Calculated properties

formula & space group & system & theory & remark & result \\
\hline
ordered Mg0.25Zn0.75Se & #215 & Ge incorporated on the Se sublattice (Ge_Se), chemically ordered alloy, elemental reservoirs (Δμi = 0 for all species) & r2SCAN with HSE06 band edges & not checked against measurements & formation energy ΔEf with the Fermi level at the center of the bandgap 4.13 eV; most stable charge state with the Fermi level at midgap 0.00 e \\
cuprite cuprous oxide & - & Re incorporated on the Cu sublattice (Re_Cu), each chemical potential set to the energy per atom of the pure element & HSE06 & a hybrid suits this metal reservoir poorly; not checked against measurements & formation energy ΔEf with the Fermi level at the center of the bandgap 3.27 eV; most stable charge state with the Fermi level at midgap 1 e; energy of formation for net charge +1 with the electron chemical potential at the VBM 2.25 eV; energy of formation for net charge 0 with the electron chemical potential at the VBM 3.48 eV; energy of formation for net charge -1 with the electron chemical potential at the VBM 5.35 eV \\
Si2CN4 & Aea2 & Rh on Si's site, with the pure elements as reservoirs & r2SCAN with HSE06 band edges & not checked against measurements & formation energy ΔEf with the Fermi level at the center of the bandgap 6.42 eV; most stable charge state with the Fermi level at midgap -1 e \\
ordered In0.25Al0.75As & #215 & W incorporated on the Al sublattice (W_Al), chemically ordered alloy, elemental reservoirs (Δμi = 0 for all species) & HSE06 & a hybrid suits this metal reservoir poorly; not checked against measurements & formation energy ΔEf with the Fermi level at the center of the bandgap 4.04 eV; most stable charge state with the Fermi level at midgap 1 e; energy of formation for net charge +2 with the electron chemical potential at the VBM 2.95 eV; energy of formation for net charge +1 with the electron chemical potential at the VBM 2.97 eV; energy of formation for net charge 0 with the electron chemical potential at the VBM 4.11 eV; energy of formation for net charge -1 with the electron chemical potential at the VBM 5.89 eV \\
ordered Mg0.5Zn0.5Se & #115 & Pd in an interstitial position (Pd_i), chemically ordered alloy, elemental reservoirs (Δμi = 0 for all species) & rev-vdW-DF2 with HSE06 band edges & a lower state may be missing; not checked against measurements & formation energy ΔEf with the Fermi level at the center of the bandgap 1.18 eV; most stable charge state with the Fermi level at midgap 0.00 e \\
alpha-arsenic triselenide & - & Er incorporated on the As sublattice (Er_As), 3-fold Se-coordinated 4e site, d_avg = 2.42 Å, each μ fixed at its elemental-phase value & r2SCAN+rVV10 with HSE06 band edges & a lower state may be missing; not converged with the cell's size; the guest's 4f shell is frozen; not checked against measurements & formation energy ΔEf with the Fermi level at the center of the bandgap -3.76 eV; most stable charge state with the Fermi level at midgap 0.00 e \\
2H-molybdenum ditelluride & - & Ti in an interstitial position (Ti_i), each chemical potential set to the energy per atom of the pure element & r2SCAN+rVV10 with HSE06 band edges & a lower state may be missing; not checked against measurements & formation energy ΔEf with the Fermi level at the center of the bandgap 0.64 eV; most stable charge state with the Fermi level at midgap 0.00 e \\
ordered AlSb0.5As0.5 & #115 & Zn in an interstitial position (Zn_i), chemically ordered alloy, elemental reservoirs (Δμi = 0 for all species) & rev-vdW-DF2 with HSE06 band edges & a lower state may be missing; not checked against measurements & formation energy ΔEf with the Fermi level at the center of the bandgap 1.54 eV; most stable charge state with the Fermi level at midgap 1 e \\
luzonite Ga3AlAs4 & P-43m & Ag on Ga's site, an ordered alloy, with the pure elements as reservoirs & rev-vdW-DF2 with HSE06 band edges & not checked against measurements & formation energy ΔEf with the Fermi level at the center of the bandgap 2.09 eV; most stable charge state with the Fermi level at midgap -1 e \\
inverse spinel Zn2SnO4 & P4122 & K on Zn's site, on the 4c site with 4 O neighbours at a mean 1.99 Å, with the pure elements as reservoirs & HSE06 & a lower state may be missing; not checked against measurements & formation energy ΔEf with the Fermi level at the center of the bandgap 2.56 eV; most stable charge state with the Fermi level at midgap -1 e; energy of formation for net charge +1 with the electron chemical potential at the VBM 2.98 eV; energy of formation for net charge 0 with the electron chemical potential at the VBM 3.54 eV; energy of formation for net charge -1 with the electron chemical potential at the VBM 4.21 eV \\
alpha-germanium selenide & - & Sr incorporated on the Ge sublattice (Sr_Ge), each chemical potential set to the energy per atom of the pure element & r2SCAN+rVV10 with HSE06 band edges & not checked against measurements & formation energy ΔEf with the Fermi level at the center of the bandgap -3.79 eV; most stable charge state with the Fermi level at midgap 0.00 e \\
BiSbTe3 & P2/m & interstitial P, an ordered alloy, in the growth that favours it most, with chemical potentials relative to the elements of 0 eV for P & r2SCAN+rVV10 with HSE06 band edges & an unsure finite-size correction; a lower state may be missing; not checked against measurements & formation energy ΔEf with the Fermi level at the center of the bandgap 1.95 eV \\